[r²SCAN+rVV10] PdIn2GeTe5 (P21): V/N = 31 Å³ per atom
[r2SCAN] Hf3Pd4P4 (Pm): V/N = 17 Å³ per atom
[r2SCAN] ZnAl2SiN4 (Pmn21): V/N = 10 Å³ per atom
[r²SCAN+U] CeClF (P42/mmc): V/N = 27 Å³ per atom
[r2SCAN] MgMoO (Cm), no spin: V/N = 12 Å³ per atom
[r2SCAN] ZnHfN2 (Pna21): V/N = 13 Å³ per atom
[r2SCAN] CaZn3S4 (Pmn21): V/N = 20 Å³ per atom
[r²SCAN+rVV10] ErZrSbO5 (C2/m): V/N = 13 Å³ per atom
[r2SCAN] Na3AgCd2Bi2O (Immm): V/N = 23 Å³ per atom
[r2SCAN] Li6Ca14P6SI14 (P-3): V/N = 29 Å³ per atom
[r²SCAN+rVV10] CaV2O6 (Cmce): V/N = 14 Å³ per atom
[r²SCAN+rVV10] SnRuTeO7 (P21/c): V/N = 11 Å³ per atom
[r2SCAN] Al2TaO5 (P-1): V/N = 11 Å³ per atom
[r²SCAN+rVV10] RuWO6 (P-1): V/N = 12 Å³ per atom
[r²SCAN+rVV10] MoSi2O7 (P21): V/N = 13 Å³ per atom
[r2SCAN] Ni5B3 (I4/mcm): V/N = 8 Å³ per atom
[r²SCAN+rVV10] Ni2N3O3F7 (P1): V/N = 11 Å³ per atom
[r2SCAN] LaCu2InO5 (Pna21): V/N = 13 Å³ per atom
[r2SCAN] Sr3GaO2 (P21/m): V/N = 22 Å³ per atom
[r²SCAN+rVV10] CaY2Po4 (C2/m): V/N = 36 Å³ per atom
[r²SCAN+rVV10] MoAgAsS (Pmn21): V/N = 19 Å³ per atom
[r2SCAN] MgRu2O5 (C2/m): V/N = 10 Å³ per atom
[r2SCAN] Mg5SiP2 (C2/c): V/N = 22 Å³ per atom
[r²SCANh] anti-bixbyite Be3P2: V/N = 13 Å³ per atom
[r2SCAN] Cu5Si3 (I4/mmm): V/N = 12 Å³ per atom
[r²SCAN+rVV10] Zn2SnO3(CO3) (P1): V/N = 11 Å³ per atom
[r2SCAN] Ta2Ir5Si (P4/mmm): V/N = 15 Å³ per atom
[r²SCAN+rVV10] KAl2SbO6 (C2/m): V/N = 13 Å³ per atom
[r2SCAN] LaMo3N5 (Pm): V/N = 12 Å³ per atom
[SCAN] antiperovskite La3AlC: V/N = 28 Å³ per atom
[r2SCAN] TaNbSi2N6 (P3m1): V/N = 12 Å³ per atom
[r2SCAN] LaYMgO4 (P4/nmm): V/N = 16 Å³ per atom